Simulation summary

Li₂TlReCl₈ (#2) by r²SCAN+rVV10 → electron band mass 1.40 m_e
Ra₂ZnPuO₆ (#225) by DFT-r2SCAN → electron band mass 9.80 m_e
Sr₆Sb₂O₁₁ (#1) by DFT-r2SCAN → electron band mass 0.50 m_e
BaUPO2 (Cmcm) by DFT-r2SCAN → electron band mass 1.60 m_e